Simulation summary

1. CuNiSb2 (P-3m1), (11-20) surface orientation, [0001] transport direction, no grain boundaries, purely diffuse surface scattering: r2SCAN + a Boltzmann size-effect model (remark: not checked against measurements; its bulk resistivity comes from a calculation that missed its lab check) 295 K resistivity of a square nanowire, 5 nm × 5 nm cross-section 48.4 micro-ohm cm, 295 K resistivity of a square nanowire, 10 nm × 10 nm cross-section 31.4 micro-ohm cm, 295 K resistivity of a square nanowire, 20 nm × 20 nm cross-section 22.4 micro-ohm cm